r²SCAN+rVV10 predicts that RbY5Te14 (space group P21/m) has a magnetic moment of 0.00 μ_B/atom.
DFT (r2SCAN) predicts that Cu2MgSiSe3S (space group Cm, monoclinic) has a magnetic moment of 0.00 μ_B/atom.
HSEsol gives Th2N2Po (space group I4/mmm, tetragonal) a magnetic moment of 0.00 μ_B/atom.
DFT (r2SCAN) gives Dy3O4I (space group P4/mmm, tetragonal) (remark: 4f moments left out) a magnetic moment of 0.00 μ_B/atom.
r²SCAN+rVV10 predicts that CsK4Zr8W52Bi8 (space group P4/mmm, tetragonal) (remark: the magnetic order is undecided) has a magnetic moment of 0.01 μ_B/atom.
r²SCAN+rVV10 gives Pb2Zr6N5 (space group R-3m, rhombohedral) a magnetic moment of 0.00 μ_B/atom.
DFT (r2SCAN) predicts that Ca2Y2HfCO2N2 (space group R3m, rhombohedral) has a magnetic moment of 0.00 μ_B/atom.
r²SCAN+rVV10 predicts that Pb8Bi9Te9 (space group C2/m, monoclinic) has a magnetic moment of 0.00 μ_B/atom.
DFT (r2SCAN) gives Ba4Al6O13 (space group R32, rhombohedral) a magnetic moment of 0.00 μ_B/atom.
r²SCAN0 predicts that CeMg16Si7O32 (space group P-43m) has a magnetic moment of 0.00 μ_B/atom.
r²SCAN+rVV10 predicts that RuIr3Sb3Te2S3 (space group R3) has a magnetic moment of 0.00 μ_B/atom.
DFT (r2SCAN) predicts that Na6LiScAl2Sn2O12 (space group C2/m) has a magnetic moment of 0.00 μ_B/atom.
DFT (r2SCAN) predicts that Na2BiSbO6 (space group P21/c) has a magnetic moment of 0.00 μ_B/atom.
DFT (r2SCAN) gives NdPmF6 (space group P321, trigonal) (remark: 4f moments left out) a magnetic moment of 0.00 μ_B/atom.
r²SCAN+rVV10 predicts that indium selenide chloride (InSeCl) (space group P21/c, monoclinic) has a magnetic moment of 0.00 μ_B/atom.
r²SCAN+U gives CaNiO3 (space group Pnma, orthorhombic) a magnetic moment of 0.00 μ_B/atom.
DFT (r2SCAN) gives TlLa3O5 (space group R-3m) a magnetic moment of 0.00 μ_B/atom.
DFT (r2SCAN) predicts that LiGdSi2N4 (space group Pc, monoclinic) (remark: the magnetic order is undecided) has a magnetic moment of 0.00 μ_B/atom.
DFT (r2SCAN) gives Sc2HfTaRu4 (space group R-3m, rhombohedral) a magnetic moment of 0.00 μ_B/atom.
r²SCAN+rVV10 predicts that Sc3AsSe3 (space group I4132, cubic) has a magnetic moment of 0.00 μ_B/atom.
r²SCAN+U predicts that Mn2InSbO6 (space group R3, rhombohedral) has a magnetic moment of 0.00 μ_B/atom.
r²SCAN+D4 predicts that V2O5 (space group I4/m) has a magnetic moment of 0.00 μ_B/atom.
r²SCAN+U gives Ba2ScMoO6 (space group I4/mmm, tetragonal) a magnetic moment of 0.00 μ_B/atom.
DFT (r2SCAN) gives PrPd3Be2 (space group Pnma) (remark: 4f moments left out) a magnetic moment of 0.00 μ_B/atom.
r²SCAN+rVV10 predicts that Mg3Si4H4Br6 (space group P-3m1, trigonal) has a magnetic moment of 0.00 μ_B/atom.
DFT (r2SCAN) gives bismuth pyrotitanate (Bi2Ti2O7) (space group Cc, monoclinic) a magnetic moment of 0.00 μ_B/atom.
r²SCAN+rVV10 predicts that pyrite-type CdSe2 has a magnetic moment of 0.00 μ_B/atom.
r²SCAN+rVV10 gives stannite Cu2CoSiS4 a magnetic moment of 0.00 μ_B/atom.
DFT (r2SCAN) predicts that Fe3Zn (space group Fm-3m, cubic) has a magnetic moment of 1.98 μ_B/atom.
DFT (r2SCAN) gives Ta8CoPt7Ga8 (space group F-43m, cubic) a magnetic moment of 0.00 μ_B/atom.
DFT (r2SCAN) gives YThBe2Si2 (space group P-3m1, trigonal) a magnetic moment of 0.00 μ_B/atom.
DFT (r2SCAN) gives PtTi15O32 (space group C2) a magnetic moment of 0.00 μ_B/atom.